WC gives MnCoNi<sub>2</sub>B<sub>4</sub> (manganese cobalt nickel boride) in Pm, #6 a N(E) within ~0.2 eV of E<sub>F</sub> of 0.439 states/eV per atom, a degree of spin polarisation around E<sub>F</sub> of -2.52 % and a largest atomic spin magnetic moment of 0.488 μ_B.
BLYP gives intermetallic Zr<sub>3</sub>In in P6<sub>3</sub>/mmc, #194 (using the Ti<sub>3</sub>In cell parameters) a N(E) within ~0.2 eV of E<sub>F</sub> of 0.797 states/eV per atom.
PBEsol gives intermetallic CrMn<sub>3</sub>Ni<sub>2</sub> in Amm2, #38 (ε<sub>biax</sub> = +0.8% in the (001) plane) a N(E) within ~0.2 eV of E<sub>F</sub> of 1.354 states/eV per atom, a strain-induced change in total energy of 1.940 meV per atom and an average in-plane normal stress (+ tensile, − compressive) of 3.655 GPa.
HSE06 gives intermetallic GdNi<sub>4</sub>Ga<sub>2</sub>Al in R-3m, #166 a N(E) within ~0.2 eV of E<sub>F</sub> of 0.340 states/eV per atom, a degree of spin polarisation around E<sub>F</sub> of -23.52 % and a largest atomic spin magnetic moment of 7.228 μ_B.
WC+SOC predicts that Au<sub>2</sub>In<sub>2</sub>Sb (gold indium antimonide) in P-3m1, #164 (remark: doubtful: the k-mesh, or the interpolation on it, may be too coarse) has a N(E) within ~0.2 eV of E<sub>F</sub> of 0.388 states/eV per atom.
PBEsol predicts that CrRu2Ir6 in C2/m (-0.8% biaxial strain in the (001) plane) has a N(E) within ~0.2 eV of E<sub>F</sub> of 0.885 states/eV per atom, a strain-induced change in total energy of 4.233 meV per atom and an average in-plane normal stress (+ tensile, − compressive) of -6.334 GPa.
BLYP predicts that WV<sub>2</sub>C (tungsten vanadium carbide) in Cmcm, #63 (+3% [100] uniaxial strain) has a N(E) within ~0.2 eV of E<sub>F</sub> of 0.502 states/eV per atom.
PBEsol+SOC gives L12 AlPt<sub>3</sub> (ε<sub>biax</sub> = -1.6% in the (110) plane) a N(E) within ~0.2 eV of E<sub>F</sub> of 0.642 states/eV per atom and a mean magnitude of the group velocity on the Fermi surface of 3.600 10⁵ m/s.
mBEEF predicts that CaScS<sub>2</sub> (calcium scandium sulfide) in R-3m, #166 has a N(E) within ~0.2 eV of E<sub>F</sub> of 0.441 states/eV per atom and a mean magnitude of the group velocity on the Fermi surface of 4.888 10⁵ m/s.
r2SCAN+SOC predicts that AlTa<sub>2</sub>C MAX phase in P6<sub>3</sub>/mmc, #194 has a N(E) within ~0.2 eV of E<sub>F</sub> of 0.335 states/eV per atom.
LDA gives intermetallic Sc<sub>5</sub>In<sub>3</sub> in P4/mmm, #123 a N(E) within ~0.2 eV of E<sub>F</sub> of 1.051 states/eV per atom.
r2SCAN predicts that V2MoGe2 in P4/mbm (+2% biaxial strain in the (110) plane) has a N(E) within ~0.2 eV of E<sub>F</sub> of 0.813 states/eV per atom, a strain-induced change in total energy of 10.85 meV per atom and an average in-plane normal stress (+ tensile, − compressive) of 5.915 GPa.
r2SCAN predicts that intermetallic Ti<sub>3</sub>Ni<sub>5</sub>Al<sub>2</sub> in P4/mmm, #123 (remark: doubtful) has a N(E) within ~0.2 eV of E<sub>F</sub> of 0.908 states/eV per atom.
mBEEF gives intermetallic CaLa<sub>2</sub>Zn<sub>6</sub> in P6/mmm, #191 a N(E) within ~0.2 eV of E<sub>F</sub> of 0.732 states/eV per atom.
r2SCAN predicts that intermetallic ZrTlAl<sub>2</sub> in P4/mmm, #123 has a N(E) within ~0.2 eV of E<sub>F</sub> of 0.522 states/eV per atom, a G<sub>VRH</sub> of 31.37 GPa, an isotropic Young's modulus in the Voigt–Reuss–Hill (VRH) scheme of 84.47 GPa, a c<sub>11</sub> of 124.4 GPa, a c<sub>12</sub> of 102.2 GPa and a c<sub>13</sub> of 58.22 GPa.
r2SCAN predicts that intermetallic Ni<sub>2</sub>CuIn<sub>5</sub> in Imm2, #44 (under 8 GPa) has a N(E) within ~0.2 eV of E<sub>F</sub> of 0.383 states/eV per atom.
vdW-DF3-opt2 gives intermetallic Ni<sub>2</sub>AuIn<sub>4</sub> in R-3m, #166 a N(E) within ~0.2 eV of E<sub>F</sub> of 0.484 states/eV per atom.
MGGAC predicts that Sc4Zr2Al2SiC in I4/mmm (-2.4% uniaxial strain along [100]) has a N(E) within ~0.2 eV of E<sub>F</sub> of 0.430 states/eV per atom.
HISS gives intermetallic CoCuAuNi<sub>2</sub> in P4mm, #99 ((001) in-plane biaxial strain of +1.6%, no out-of-plane cell relaxation) a N(E) within ~0.2 eV of E<sub>F</sub> of 0.220 states/eV per atom, a degree of spin polarisation around E<sub>F</sub> of -6.11 % and a largest atomic spin magnetic moment of 1.885 μ_B.
OFR2 predicts that Cu4Si in I4/m (+1% uniaxial strain along [110]) has a N(E) within ~0.2 eV of E<sub>F</sub> of 0.258 states/eV per atom.
r2SCAN predicts that Ca2Cu3Zn in R-3m has a N(E) within ~0.2 eV of E<sub>F</sub> of 0.471 states/eV per atom.
HSE06 predicts that TaTiW2 in Fm-3m has a N(E) within ~0.2 eV of E<sub>F</sub> of 0.914 states/eV per atom and a mean magnitude of the group velocity on the Fermi surface of 6.868 10⁵ m/s.
PBEsol predicts that ZrNb3Os in R3m has a N(E) within ~0.2 eV of E<sub>F</sub> of 0.858 states/eV per atom.
r2SCAN predicts that hexagonal ZrO in P-62m (+0.5% biaxial strain in the (0001) plane) has a N(E) within ~0.2 eV of E<sub>F</sub> of 0.033 states/eV per atom, a strain-induced change in total energy of 0.668 meV per atom and an average in-plane normal stress (+ tensile, − compressive) of 1.881 GPa.